Calculated properties

| crystal | symmetry | case | functional | remark | result |
|---|---|---|---|---|---|
| Co2NiCu | I-4m2 | neutral missing cobalt atom (site 1 of 2), 32-atom cell, from the pure elements | PET-OMat-S (machine-learned potential) | - | formation enthalpy 1.30 eV |
| YbZnSn | - | (11-20) film, about 9 Å thick, with Pb for the outermost Sn | PBEsol | - | ⟨dNN⟩ 2.816 Å; geometric thickness (center to center of the outermost atoms) 7.498 Å; distance from a substituted site to the nearest host atom in the film 2.780 Å |
| Mn3Al8CdSi | Cm | far pair | PBEsol | - | net μ_spin per cell 3.941 μ_B; highest spin moment of any atom 1.120 μ_B |
| HfTiMoNi | F-43m | - | r2SCAN | - | density of states N(E) averaged over approximately EF ± 0.4 eV 0.578 states/eV per atom |
| rhombohedral Sb | - | substitutional magnesium impurity, 1 in 32 | r2SCAN | - | substitution energy -0.15 eV |
| TiRuFeGe | F-43m | (110) facet, 4.2 Å film | PET-OMat-S (machine-learned potential) | - | surface energy σ 2.01 J m⁻² |
| Ni2Fe2CoPd2 | Pm | - | PBEsol | - | magnetic moment per atom 1.31 μB/atom |
| PtCu3Zn | C2/m | - | PET-MAD-S 1.6 (machine-learned potential) | - | lowest Γ-point phonon frequency excluding acoustic modes (imaginary reported as negative) 60.62 cm-1 |
| Co5PdNi6 | Cmmm | (010) facet, 5.2 Å film | PBEsol | - | magnetic moment per atom 1.18 μB/atom |
| Ni3Sb4O6F6 | I-43m | - | HISS | not the ground state | calculated widest band gap in the vicinity of the Fermi level 4.948 eV; calculated E_LUMO − E_HOMO 4.948 eV; highest spin moment of any atom 1.817 μ_B |
| ScIn3S6 | P21/m | - | HSE06 | - | volume per atom 20.9 Å³ per atom |
| In2TeSe | P-3m1 | sheet, 1 layer | rMS-RPBEl | - | calculated smallest direct gap 1.394 eV |